First-principles data

Task: estimate the r2SCAN+rVV10 result for C8H12Cu2O8P2(011) surface (space group P21/c) (top layer H (out of HO), then H (out of CH2O3), O, a half layer of H, 3 H, Cu, H, CHO3 (out of CH2O3), O (out of HO) and CuC, from the bulk band edges).
Answer: EA 4.12 eV

Q: What does r2SCAN give for a (110) slab of Mn-Sn compound Mn5Sn7 (space group I4mm) (top layer a half layer of Sn, then Sn)?
A: The tensile surface stress τ averaged over in-plane directions is 0.6 N/m.

Q: What does r2SCAN with HSE06 band edges give for interstitial Ca (Ca_i) in CaFe2O4-type Co2CaO4 (in the growth that favours it most) (remark: further charges may be stable)?
A: The formation energy (EF = Eg/2) is 7.96 eV.

Task: estimate the r2SCAN result for a (103) slab of holmium manganese germanide HoMn2Ge2 (space group I4/mmm) (top layer Mn, then Ge) (remark: 4f moments left out).
Answer: sphere-integrated magnetisation of the outermost manganese atoms 3.92 μ_B

Task: estimate the r2SCAN result for cubic double perovskite BiYBa2O6(100) surface (top layer Ba2O2, then YBiO4, from the bulk band edges).
Answer: EA 1.82 eV

Q: What does r2SCAN give for a (100) slab of Co-Ga compound CoGa3 (space group P42/mnm) (top layer a half layer of Ga, then CoGa2)?
A: The E_vac − EF is 4.34 eV.

Q: What does r2SCAN give for N-site O next to Al-site Mg (O_N–Mg_Al) in wurtzite AlN (space group P63mc)?
A: The donor level (+1/0) above Ev is -0.21 eV.

Q: What does r2SCAN give for a (110) slab of La-Pt-Cu compound LaPt2Cu3 (space group Cmmm) (top layer LaPt, then Cu)?
A: The E_vac − EF is 3.63 eV.

Q: What does r2SCAN+rVV10 with HSE06 band edges give for an Al-site vacancy (V_Al) in aluminum tin selenide Al4SnSe7 (space group Pc) (site 2a at 0.5 0.07 0.0)?
A: The triple acceptor level (−2/−3) above Ev is 1.94 eV and the triple acceptor level (−2/−3) below Ec is 1.27 eV.

Task: estimate the r2SCAN result for Ti4CN3(01-15) surface (space group R-3m) (top layer a half layer of N, then Ti, N, Ti and C).
Answer: surface relaxation Δz of the outer N atoms (relative to the slab center, outward positive) -0.08 Å

Task: estimate the r2SCAN result for A15 PdV3(100) surface (top layer a half layer of V, then V2Pd).
Answer: sphere-integrated magnetisation of the outermost vanadium atoms 0.00 μ_B

Q: What does r2SCAN with HSE06 band edges give for a Nb-site vacancy (V_Nb) in strontium niobium nitride Sr2NbN3 (space group C2/c)?
A: The transition level (+3/+1) above Ev is 0.96 eV, the transition level (+3/+1) below Ec is 2.40 eV, the donor level (+1/0) above Ev is 1.66 eV, the donor ionization energy (+1/0) is 1.70 eV, the acceptor ionization energy (0/−1) is 2.40 eV and the acceptor level (0/−1) below Ec is 0.96 eV.

Task: estimate the HSE06 result for interstitial H in InSbSe (space group Cm).
Answer: transition level (+1/−1) above Ev 1.13 eV and transition level (+1/−1) below Ec 0.38 eV

Q: What does r2SCAN give for a neutral S-site vacancy (V_S) in kesterite-type SnZnCu2S4 (S-rich)?
A: The defect formation energy is 2.01 eV.

Task: estimate the r2SCAN with HSE06 band edges result for N on O's site in Al2O3 (space group Pbcn) (site 8d at 0.15 0.39 0.4).
Answer: acceptor ionization energy (0/−1) 2.96 eV and acceptor level (0/−1) below Ec 4.53 eV

Q: What does r2SCAN with HSE06 band edges give for Sb-site Si (Si_Sb) in double perovskite InBa2SbO6 (remark: further charges may be stable)?
A: The acceptor ionization energy (0/−1) is 1.35 eV and the acceptor level (0/−1) below Ec is 1.27 eV.

Q: What does r2SCAN with HSE06 band edges give for O vacancy in monoclinic WO3 (space group P21/c) (site 4e at 0.22 0.04 0.51, in the growth that favours it most) (remark: further charges may be stable)?
A: The charge-state +2 formation energy (EF at the VB maximum) is -4.13 eV, the charge-state +1 formation energy (EF at the VB maximum) is -1.24 eV and the charge-state 0 formation energy (EF at the VB maximum) is 1.66 eV.

Q: What does r2SCAN with HSE06 band edges give for La-site Mo (Mo_La) in A-type La2O3?
A: The triple donor level (+3/+2) above Ev is 2.54 eV, the triple donor level (+3/+2) below Ec is 2.74 eV, the double donor level (+2/+1) above Ev is 3.16 eV, the double donor level (+2/+1) below Ec is 2.13 eV, the double acceptor level (−1/−2) above Ev is 3.99 eV and the double acceptor level (−1/−2) below Ec is 1.30 eV.

Task: estimate the r2SCAN result for a random alloy of Y0.75La0.25B4 (space group P4/mbm).
Answer: mean separation between nearest-neighbor yttrium and boron atoms 2.84 Å and mean separation between nearest-neighbor lanthanum and boron atoms 2.86 Å

Q: What does HSE06 give for a (110) slab of zinc beryllium telluride Zn3BeTe4 (space group I-42m) (top layer Te, then 2 Zn, from the bulk band edges)?
A: The EA is 2.81 eV.

Q: What does r2SCAN give for a (001) slab of calcium titanium oxide Ca4Ti4O11 (space group P1) (top layer 2 O, then 2 Ca)?
A: The E_vac − EF is 1.34 eV.

Q: What does r2SCAN give for a (001) slab of lanthanum yttrium silicide La2Y3Si4 (space group P21/c) (top layer La, then 2 Si)?
A: The E_vac − EF is 3.25 eV.

Q: What does HSE06 give for ZnCd2Te2Se(100) surface (space group Cmc21) (top layer CdTe, then ZnSe, from the bulk band edges)?
A: The EA is 4.05 eV.

Q: What does r2SCAN give for orthorhombic Mo3In2O12(100) surface (top layer O, then O and MoO)?
A: The surface energy is 0.38 J m⁻².

Q: What does r2SCAN give for Al2GaIr2NiZr3(011) surface (space group Amm2) (top layer Ga, then ZrNiAl and, on the other side, top layer Ir, then Zr)?
A: The average surface energy is 2.10 J m⁻² and the average tensile surface stress (τ11 + τ22)/2 is 0.3 N/m.

Q: What does r2SCAN give for migration of the He interstitial in SiO2 (α-quartz, charge state 0) (remark: this method missed its lab check)?
A: The Em along [0 0 1] is 0.28 eV.

Task: estimate the r2SCAN+rVV10 result for Ba2SiS4 (space group Pnma).
Answer: heat of formation -1.92 eV atom⁻¹

Task: estimate the r2SCAN+U result for SrCr2P4O14(-112) surface (space group P-1) (top layer O, then a half layer of O and O).
Answer: sphere-integrated magnetisation of the outermost chromium atoms 2.35 μ_B

Task: estimate the r2SCAN+rVV10 with HSE06 band edges result for As-site Ge (Ge_As) in monoclinic As2Se3 (space group P21/c) (site 4e at 0.37 0.2 0.76).
Answer: number of unpaired spins in charge state +1 0.00, number of unpaired spins in charge state 0 1 and number of unpaired spins in charge state -1 0.00

Task: estimate the r2SCAN with HSE06 band edges result for vanadium-site W (W_V) in barium vanadium nitride Ba2VN3 (space group Cmce) (remark: further charges may be stable).
Answer: number of unpaired spins in charge state +1 0.00 and number of unpaired spins in charge state 0 1

Q: What does r2SCAN give for a (100) slab of magnesium cobalt germanide MgCoGe (space group P4/nmm) (top layer MgCoGe, then MgCoGe)?
A: The tensile surface stress τ averaged over in-plane directions is 1.4 N/m.

Q: What does r2SCAN+U give for a (011) slab of rubidium sodium cobalt fluoride Rb2NaCoF6 (space group Immm) (top layer a half layer of Na, then Rb)?
A: The E − E_VBM of occupied surface states is 0.22 eV and the tensile surface stress τ averaged over in-plane directions is -0.2 N/m.